Computed values

Q: What does ωB97M-V//ωB97X-D3(BJ) give for the gas-phase dissociative ionization e⁻ + GeH3(OtBu) → GeH2(OtBu)⁺ + H + 2 e⁻ (remark: not checked against measurements)?
A: The thermodynamic energy threshold E_thr at 0 K is 10.40 eV.

Q: What does HSE give for the point defect N_O in baddeleyite-type hafnia (charge 0, spin 1/2, on the O site with 3 Hf at a mean 2.08 Å, about C1 symmetry, nucleus: O with 4 Hf at 2.14 to 2.26 Å, 2.95 Å from the atom with the most spin) (remark: this charge is never the stable one)?
A: The p-projected spin magnetization within the atom's PAW sphere is 0.011 electrons.

Q: What does LDA give for a parallel bilayer of CdI2-type CaCl2 on InSe sliding from AbbA BcA to AbbA CaB stacking (sites lettered from the bottom, anions in capitals, strained to a common lattice) (remark: not checked against measurements)?
A: The lattice parameter is 3.962 Å, the change in the electrostatic potential step (top vacuum minus bottom vacuum) is -78.4 mV, the half the magnitude of the change in 2D out-of-plane polarization on switching is 0.347 pC/m, the sliding barrier (out of AbbA CaB stacking) is 20.63 meV per unit cell, the sliding barrier per area (out of AbbA CaB stacking) is 1.517 meV/Å² and the sliding barrier (out of AbbA BcA stacking) is 13.04 meV per unit cell.

Q: What does PBEsol + transition-state theory with r2SCAN vibrations give for the Si adatom on the CsCl-type RuSi(210) surface with Si termination (ideal cut, lowest-energy termination) (remark: the same calculation in r2SCAN missed its lab check on pure metals' adatoms; this ideal face wouldn't be stable in equilibrium)?
A: The log₁₀(D_∥ / cm² s⁻¹) of the defect at 300 °C, parallel to [001] is -10.2.

Q: What does r²SCAN give for an O atom (bonded to 1 In and 3 Zn; 2.48 Å from the defect) at an O vacancy (charge +2; the missing O was bonded to 2 In and 1 Zn; nearest metals Zn at 2.0 Å, In at 2.5 Å, In at 2.6 Å, Zn at 2.8 Å and Zn at 3.0 Å) in amorphous InGaZnO4 (cooled at 270 K/ps) (remark: such values missed their lab check; a learned potential made the glass; includes a lasting rearrangement of the glass; the sign means little, as η is near 1)?
A: The C_Q (e²qQ/h) of ¹⁷O is -2.71 MHz and the η_Q is 0.93.

Task: estimate the ωB97X-D3(BJ) result for gaseous CF3CHFCHF2⁺ (doublet, cation of: 1,1,1,2,3,3-hexafluoropropane).
Answer: shortest C–F bond 1.277 Å, maximum C–F bond length 1.328 Å, d(C-H) 1.098 Å, shortest C–C bond length 1.546 Å and greatest internuclear distance between two C atoms bonded to each other 2.049 Å

Task: estimate the r2SCAN+rVV10 result for a full inhibitor layer of 1,3-dimethylimidazol-2-ylidene (bound by IMe + H* → C5H9N2*) on amorphous SiO2 with 4.1 OH per nm² (1.45 nm² cell, 0.7 molecules per nm²) (remark: one more molecule would fit; one patch of a glass that a learned potential made; the slab has a lower form).
Answer: slab E_HOMO (vacuum level = 0) -6.53 eV and LUMO energy of the slab relative to the vacuum level -1.88 eV

Task: estimate the r²SCAN result for the bound C–vacancy pair, with the vacancy on the Al site, in titanium trialuminide (#139) (the lowest of the inequivalent Al sites, C next to 2 Ti and 3 Al).
Answer: ħω_min of the three C normal modes (frozen host) 57 meV, second-lowest of the three local vibrational mode energies of C (host atoms fixed) 68 meV and highest vibrational mode energy ħω of C (host atoms fixed) 86 meV

Task: estimate the r2SCAN+rVV10 result for a surface Mo atom (bonded to 2 O and 10 Mo, and to F of the adsorbate; 1.1 Å below the adsorbate-free surface's top heavy atom) beside intact adsorbed HfF4 on p(2×1)-O/Mo(110) (0.5 ML, threefold hollow) (coverage 0.89 per nm²).
Answer: minimum Mo–O bond length 2.06 Å, longest Mo–O bond length 2.13 Å, smallest bonded Mo–Mo distance 2.56 Å, max. Mo-Mo bond distance 3.26 Å and Mo(surface)-F(adsorbate) bond distance 2.49 Å

Q: What does ωB97M-V/SMD//B3LYP-D4 with no outer waters give for aqueous [In(C2O4)(H2O)4]⁺ (octahedral, singlet, ligand bound by 2 carboxyl O; ligand, in any protonation state: oxalate)?
A: The In–O(carboxy) WBI is 0.38, the lowest In–OH2 Wiberg bond index is 0.30 and the max. WBI(In–OH2) is 0.32.

Task: estimate the ωB97X-D3(BJ) result for gaseous FNO⁺ (doublet, in loosely held pieces, cation of: nitrosyl fluoride).
Answer: distance between the nitrogen and oxygen atoms 1.057 Å, distance between the nitrogen and fluorine atoms 2.597 Å and F–N–O angle 108 °

Q: What does ωB97M-V//ωB97X-D3(BJ) give for the gas-phase dissociation HfPhCl3⁺ → HfCl3⁺ + Ph (remark: not checked against measurements)?
A: The dissociation energy (T = 0 K) is 2.64 eV.

Q: What does HSE06 on r2SCAN geometries give for an O atom (neighbours Ga at 1.85 Å (which has 3 O), Zn at 2.01 Å (4 O), Zn at 2.06 Å (4 O), Zn at 2.08 Å (4 O); 2.84 Å from the defect) at an O vacancy (charge +1; the missing O was bonded to 2 Ga and 1 Zn; nearest metals Ga at 1.6 Å, Ga at 1.9 Å, Zn at 2.2 Å, Zn at 3.0 Å and Zn at 3.4 Å) in amorphous gallium zinc oxide with an atomic Ga:Zn ratio of 1:5 (remark: a learned potential made the glass; the structure isn't a minimum in HSE06; this form is never the stable one in HSE06)?
A: The integrated s spin density within the atom's PAW sphere is 0.004 electrons and the p-projected spin density integrated over the atomic PAW sphere is 0.046 electrons.

Q: What does r²SCAN give for S substituting for Ni at the coincidence interface of Si-terminated NiSi2(111) with Ti-terminated TiN(111) (substituting on the most open Ni site, one solute atom per 0.88 nm², matched at 7:12 surface cells, rotated by 10.9°, TiN strained by -2.8% and -2.8%) (remark: not checked against measurements; an idealized interface, with no sites tried inside the TiN; the solute relaxes over 1 Å off that site)?
A: The segregation energy relative to a substitutional site in bulk NiSi2 (negative = favorable segregation) is -2.68 eV.

Q: What does ωB97M-V//r2SCAN+rVV10 give for the reaction O-H* + Ti(OiPr)4 → O-Ti(OiPr)3* + iPrOH (first ligand exchange) on hydroxylated ZrO2 (monoclinic) (001), 7.5 bridging OH/nm^2 (1.07 nm² cell) (remark: not checked against measurements)?
A: The adsorption energy before reaction, E(adsorbed) − E(separated) is -2.61 eV, the E(separated products) − E(separated reactants) is -1.13 eV, the reaction energy for the lowest-energy site found, between separated reactants and separated products is -2.51 eV, the reaction energy from separated reactants to adsorbed products, before desorption is -2.38 eV and the energy needed to release the adsorbed product into the gas phase is 1.24 eV.

Q: What does LC-ωPBE-D3(BJ)/SMD//B3LYP-D4 with no outer waters give for the aqueous conversion of [Ag(C2O4)(H2O)2]⁻ (roughly tetrahedral, singlet, ligand bound by 2 carboxyl O) to [Ag(C2O4)(H2O)]⁻ (T-shaped, singlet, ligand bound by 2 carboxyl O) (balanced by liquid water; ligand, in any protonation state: oxalate) (remark: not checked against measurements)?
A: The ΔG° at 25 °C is 2.8 kJ mol⁻¹.

Task: estimate the B2GP-PLYP-D3(BJ)//ωB97X-D3(BJ) result for the gas-phase dissociative ionization e⁻ + BMeCl → BMe + Cl⁺ + 2 e⁻ (remark: not checked against measurements).
Answer: thermodynamic energy threshold E_thr at 0 K 17.01 eV

Q: What does B3LYP-D4/C-PCM give for the intermediate in the aqueous oxidation of the Si-Si bond of Si(SiH3)2(OH)-SiH3 (a cluster model of silicon) by H2O2 with F⁻ (3 further explicit waters, etchant at 1 mol/L, its parts already together, multistep oxidation; at this point: with the bond whole)?
A: The Si(central)–Si(leaving) bond length is 2.342 Å.

Task: estimate the ωB97X-D3(BJ) result for gaseous SeO(OH)⁺ (singlet, cation of: hydroxooxoselenium).
Answer: zero-point energy E_ZP 0.466 eV

Task: estimate the optB88-vdW//PBE0-D3(BJ) result for the gas-phase reaction Nb2F10 → 2 NbF5 (remark: not checked against measurements).
Answer: Δ_dissH(298 K) 76.8 kJ mol⁻¹

Q: What does RPBE give for the migration of a lattice Si atom into a neighboring V_Si site in zirconium monosilicide (#63) (3.77 Å jump with fractional vector -1, 0, 0) (remark: not checked against measurements)?
A: The activation barrier for the jump is 3.54 eV.

Q: What does r2SCAN+rVV10 give for a self-standing CeO2(110) film of 8 cationic layers derived from the bulk Fm-3m fluorite structure (with 4 HF taken up on each face per 42 Å² cell) (remark: not checked against measurements; sensitive to the arrangement of H; the k-mesh can miss a band edge)?
A: The average ionization potential of the two surfaces is 7.67 eV, the electron affinity referenced to the mean vacuum level of the two surfaces is 5.50 eV and the calculated energy gap (counting any surface states) is 2.16 eV.

Q: What does rev-vdW-DF2 give for IrI adsorbed on Si-terminated IrSi(011) (axes b < a < c) (remark: this method missed its lab check)?
A: The ΔE_f (vs. Ir(s), HI(g), H2(g)) is -0.79 eV.

Q: What does r²SCAN give for the β-Sn (321) twin GB (remark: r2SCAN puts another bulk phase lower; the boundary is a wide layer)?
A: The d_min(Sn-Sn) is 2.96 Å.

Q: What does r²SCAN give for Rh dopant on the Si lattice site at the positive (interstitial) Frank partial in silicon (#227) (Burgers vector 1/3⟨111⟩, line along ⟨110⟩, fault plane (111), core structure: 5/7 ring, with every atom fourfold, one defect per 15.4 Å of line)?
A: The distance between rhodium and its closest atom in the bulk, charge +1 is 2.33 Å and the net charge on the rhodium atom from Löwdin population analysis, for the bulk defect with total charge +1 is 0.17 e.

Q: What does ωB97M-V//ωB97X-D3(BJ) give for gaseous CH3OC(O)CH2 (remark: not checked against measurements)?
A: The adiabatic EA is 1.64 eV.

Q: What does PBE0-D3(BJ) on r2SCAN+rVV10 geometries give for one N2 molecule in a-SiN:H with 20 at.% H (Si44N62H26 model) (at one cell's lowest site, centred 2.23 Å from the nearest atom of the undisturbed glass, closest contact N to H 2.23 Å) (remark: not checked against measurements; the glass is a bond-switching model; for the intact gas, which may also react with the glass)?
A: The insertion energy (from the gas phase, negative when bound) is 0.08 eV.

Q: What does r²SCAN give for interstitial N in V (Im-3m) (most stable site, N next to 6 V, N taken from N2 gas) (remark: this method missed its lab check on heats of solution; run without spin, though r2SCAN would give the crystal moments)?
A: The solution energy E_sol excluding zero-point energy is -3.27 eV and the ZPE-corrected solution energy is -3.24 eV.

Task: estimate the rev-vdW-DF2 result for CHC* dissociation into C2* and H* on the Si-terminated C49-TiSi2(021) surface (a < c < b) (remark: not checked against measurements).
Answer: reaction energy with each species adsorbed separately 0.37 eV

Task: estimate the binary-encounter-Bethe (BEB) theory on Hartree-Fock orbitals with an ωB97M-V threshold result for gaseous CuCp(C2H4) (name: (cyclopentadienyl)(ethylene)copper) (remark: not checked against measurements; Hartree-Fock's electronic state may differ from DFT's).
Answer: maximum total electron-impact ionization cross section 17.7 Å² and electron energy at the peak of the ionisation cross section 86 eV

Q: What does B2GP-PLYP-D3(BJ)//ωB97X-D3(BJ) give for the gas-phase dissociative ionization e⁻ + iPr → CMe2 + H⁺ + 2 e⁻ (parent molecule: isopropyl radical) (remark: not checked against measurements; a ground state's spin is unsure)?
A: The thermodynamic energy threshold E_thr at 0 K is 18.00 eV.

Q: What does r²SCAN give for Lu5NiPb3 (P63/mcm) (r2SCAN structure)?
A: The Fermi velocity averaged over the Fermi surface is 3.41 ×10⁵ m/s.